DFT results

| Crystal | Symmetry | System | Method | Result |
|---|---|---|---|---|
| PdTiGe2 | Pmn21, orthorhombic | [001], [100] shear strain component = +3.38% | PET-OMAD-S (machine-learned potential) | energy relative to the unstrained structure 1.305 meV atom⁻¹; shear stress σ_s 0.819 GPa |
| KSrFe4As4 | C2/m | +0.5% uniaxial strain along [001] | SevenNet-0 (machine-learned potential) | energy relative to the unstrained structure 0.114 meV atom⁻¹; uniaxial stress (tension positive) 0.391 GPa |